Compound; Symmetry; Functional; Result
Mn3WO6; R-3, #148; r²SCAN+U with independent particles and r²SCAN+U's gap, at long wavelengths; "Δn(ω→0) in the IPA 0.016; independent-particle refractive index in the long-wavelength limit 2.33"
Li2BeSiS4; I-4, #82; r²SCAN+rVV10 with independent particles and HSE06's gap, at long wavelengths; "Δn(ω→0) in the IPA 0.008; independent-particle refractive index in the long-wavelength limit 2.12"
CuSbS3; P21/c; r²SCAN+rVV10 with independent particles and HSE06's gap, at long wavelengths; "Δn(ω→0) in the IPA 0.210; independent-particle refractive index in the long-wavelength limit 3.06"
ordered Mg0.75Hg0.25Te; I-42m, #121; r²SCAN with independent particles and G0W0's gap, at long wavelengths; "Δn(ω→0) in the IPA 0.010; independent-particle refractive index in the long-wavelength limit 2.38"
ordered As2Te1.5S1.5; Pmc21, #26; r²SCAN with independent particles and HSE06's gap, at long wavelengths; "Δn(ω→0) in the IPA 2.470; independent-particle refractive index in the long-wavelength limit 5.45"
InTeS; P21/c, #14; r²SCAN+rVV10 with independent particles and HSE06's gap, at long wavelengths; "Δn(ω→0) in the IPA 0.458; independent-particle refractive index in the long-wavelength limit 3.27"
AgCu6VMo5O24; P1; r²SCAN+U with independent particles and r²SCAN+U's gap, at long wavelengths; "Δn(ω→0) in the IPA 0.155; independent-particle refractive index in the long-wavelength limit 2.41"
tetradymite-type Sb2Te2Se; -; an independent-particle absorption spectrum (r²SCAN+rVV10, shifted to G0W0's gap); "Δn(ω→0) in the IPA 0.547; polarization-dependent absorption edge shift 0.06 eV; independent-particle refractive index in the long-wavelength limit 5.36; independent-particle electronic dielectric constant 28.75; theoretical maximum solar cell efficiency for a film 100 nm thick 6.1 %; calculated blueshift of the optical absorption onset from the electronic band gap 0.36 eV"